Calculated properties

formula	case	theory	remark	result
reaction Ru(cod)(CO)3* → Ru(cyclo[CCH2CH2CHCHCH2CH2CH])(CO)3* + H* on Ru(0001) precovered with 7.5 NH per nm²	1.59 nm² cell, cod: 1,5-cyclooctadiene	optB88-vdW//rev-vdW-DF2	the same calculation in rev-vdW-DF2 missed its lab check on clean surfaces' barriers; the layer has a lower arrangement that the search missed; the barrier may be too high, as the path starts above the reactants' lowest state; the saddle has no imaginary mode on a rigid slab	apparent activation barrier, referenced to the gas-phase reactant -1.81 eV; ΔE_TS relative to the clean surface (gas-phase reference for both) 1.62 eV
reaction Mo(CH2CHCH2)Cp(CO)2* → MoCp(CO)2* + CH2CHCH2* on Mo(110) precovered with 11.4 O per nm²	periodic surface cell of 1.75 square nanometres	RPBE//rev-vdW-DF2	the layer has a lower arrangement that the search missed; the layer rearranges into a higher form than its reference, and a lower one may exist	apparent activation barrier, referenced to the gas-phase reactant 2.30 eV
the reaction IrCl(CO)3* → IrCl(CO)2* + CO* on Ir(111) precovered with 15.5 Zn per nm²	1.03 nm² cell	optB88-vdW//rev-vdW-DF2	the same calculation in rev-vdW-DF2 missed its lab check on clean surfaces' barriers; the barrier may be too high, as the path starts above the reactants' lowest state; the path may rise further; only an estimate, as no saddle converged; further bonds break past the saddle	apparent activation barrier, referenced to the gas-phase reactant -0.13 eV